Computed values

U2Cs2O7 (space group C2/m, monoclinic), substitutional Ba on the Cs site (BaCs), Ba doping level: 16.7% by GGA-PBEsol (remark: doubtful: the moment doesn't fit the electron count, so bands are partly filled on this k-mesh) -> total spin magnetic moment of the cell 0.668 Bohr magnetons, highest spin magnetic moment among all atomic sites 0.132 Bohr magnetons
Al2O3 (space group Pm, monoclinic), substitutional Cd on the Al site (CdAl) (site 6 of 6), 1 of 12 replaced by r2SCAN meta-GGA -> total spin magnetic moment of the cell 1 Bohr magnetons, highest spin magnetic moment among all atomic sites 0.281 Bohr magnetons
Al7GaP8 (space group P-42m, tetragonal), neutral Al monovacancy (VAl) (site 3 of 4), supercell size: 64 atoms by TASK -> total spin magnetic moment of the cell 2.97 Bohr magnetons, highest spin magnetic moment among all atomic sites 0.302 Bohr magnetons
Zr2La2O7 (space group Fd-3m, cubic), substitutional Ca on the Zr site (CaZr), 1 of 8 replaced by r2SCAN+D3(BJ)-ATM -> total spin magnetic moment of the cell 2 Bohr magnetons, highest spin magnetic moment among all atomic sites 0.243 Bohr magnetons
MnSe (space group Amm2, orthorhombic), substitutional As on the Se site (AsSe) (5-fold site), 1 of 12 replaced by r2SCAN+rVV10 -> total spin magnetic moment of the cell 0.938 Bohr magnetons, highest spin magnetic moment among all atomic sites 4.326 Bohr magnetons
TiHf2Pb3O9 (space group P3m1, trigonal), substitutional Sb on the Hf site (SbHf) (site 1 of 2), 1 of 4 replaced by LDA+U -> total spin magnetic moment of the cell 1 Bohr magnetons, highest spin magnetic moment among all atomic sites 0.241 Bohr magnetons
NbCr2Se6, neutral Se vacancy (next to 1 Cr and 2 Nb) in a sheet, 27-atom cell by HSE06 hybrid DFT -> total spin magnetic moment of the cell 15.55 Bohr magnetons, highest spin magnetic moment among all atomic sites 2.916 Bohr magnetons
CuScSrSeTe2 (space group Cmcm, orthorhombic), neutral Cu on the Se site (CuSe), supercell size: 36 atoms by GGA-PBEsol (remark: doubtful) -> total spin magnetic moment of the cell 0.233 Bohr magnetons, highest spin magnetic moment among all atomic sites 0.022 Bohr magnetons
Si-III, substitutional W (WSi), 1 of 64 replaced by GGA-PBEsol (remark: doubtful: the moment doesn't fit the electron count, so bands are partly filled on this k-mesh) -> total spin magnetic moment of the cell 1.733 Bohr magnetons, highest spin magnetic moment among all atomic sites 0.640 Bohr magnetons
OsKOBr4, substitutional Sr on the K site (SrK) in a sheet, 1 of 4 replaced by GGA-PBEsol (remark: doubtful: the cells may be in different spin or electronic states, so their differences needn't come from the stated change) -> total spin magnetic moment of the cell 0.000 Bohr magnetons
BiK2Rb (space group Fm-3m, cubic), substitutional Ba on the Rb site (BaRb), 1 of 8 replaced by DFT-LDA (remark: doubtful) -> total spin magnetic moment of the cell 0.002 Bohr magnetons, highest spin magnetic moment among all atomic sites 0.000 Bohr magnetons
Al4GaP2As3 (space group R3m, rhombohedral), neutral As monovacancy (VAs) (site 3 of 3), supercell size: 70 atoms by r2SCAN meta-GGA (remark: doubtful) -> total spin magnetic moment of the cell 0.500 Bohr magnetons, highest spin magnetic moment among all atomic sites 0.049 Bohr magnetons
stannite Cu2ZnGeS4 (space group I-42m), Fe substituting for Cu, 1 in 10 by PBEsol+SOC -> total spin magnetic moment of the cell 3.073 Bohr magnetons, highest spin magnetic moment among all atomic sites 2.670 Bohr magnetons, maximum on-site orbital magnetic moment (absolute value) 0.090 Bohr magnetons
zincblende AlN, substitutional Te on the Al site (TeAl), 1 of 27 replaced by BLYP+U (remark: doubtful) -> total spin magnetic moment of the cell 0.334 Bohr magnetons, highest spin magnetic moment among all atomic sites 0.054 Bohr magnetons
tetragonal InAgS2, substitutional W on the In site (WIn), 1 of 8 replaced by vdW-DF-cx -> total spin magnetic moment of the cell 1.073 Bohr magnetons, highest spin magnetic moment among all atomic sites 0.671 Bohr magnetons
La3Mn2Sb3O14 (space group R-3m), Fe substituting for Mn (8-fold site), 1 in 4 by r2SCAN meta-GGA -> total spin magnetic moment of the cell 19 Bohr magnetons, highest spin magnetic moment among all atomic sites 4.393 Bohr magnetons
ZnSrO2 (space group R-3m, rhombohedral), substitutional P on the O site (PO), 1 of 14 replaced by r2SCAN meta-GGA -> total spin magnetic moment of the cell 1 Bohr magnetons, highest spin magnetic moment among all atomic sites 0.350 Bohr magnetons
PdRb2N2O4Cl2 (space group Cmce, orthorhombic), neutral interstitial Cu atom (Cu_i), supercell size: 44 atoms by HLE17 -> total spin magnetic moment of the cell 1 Bohr magnetons, highest spin magnetic moment among all atomic sites 0.301 Bohr magnetons
Co2Ta (space group Fd-3m, cubic), substitutional Li on the Ta site (LiTa), 1 of 8 replaced by HSE06 hybrid DFT (remark: doubtful) -> total spin magnetic moment of the cell 35.04 Bohr magnetons
Ga3Fe (space group P4_2/mnm, tetragonal), substitutional Br on the Ga site (BrGa) (3-fold site), 1 of 24 replaced by r2SCAN meta-GGA (remark: doubtful) -> total spin magnetic moment of the cell 2 Bohr magnetons, highest spin magnetic moment among all atomic sites 1.351 Bohr magnetons
Mg3CaO4 (space group Cmmm, orthorhombic), substitutional Bi on the Ca site (BiCa), 1 of 6 replaced by revTPSS -> total spin magnetic moment of the cell 1 Bohr magnetons, highest spin magnetic moment among all atomic sites 0.301 Bohr magnetons
SnGe2SiSe8 (space group P2), Cl substituting for Se (next to 1 Si and 1 Sn), 1 in 16 by r2SCAN meta-GGA -> total spin magnetic moment of the cell 1 Bohr magnetons, highest spin magnetic moment among all atomic sites 0.214 Bohr magnetons
Mo2ScCsO8 (space group P-3m1, trigonal), substitutional Ta on the Mo site (TaMo), 1 of 6 replaced by r2SCAN+rVV10 -> total spin magnetic moment of the cell 1 Bohr magnetons, highest spin magnetic moment among all atomic sites 0.487 Bohr magnetons
Ga3In3Sc2N8 (space group Cm, monoclinic), neutral Sc monovacancy (VSc) (site 2 of 2), supercell size: 32 atoms by optB88-vdW (remark: doubtful: the cell, or its vacuum, may be too small for this result) -> total spin magnetic moment of the cell 1 Bohr magnetons, highest spin magnetic moment among all atomic sites 0.672 Bohr magnetons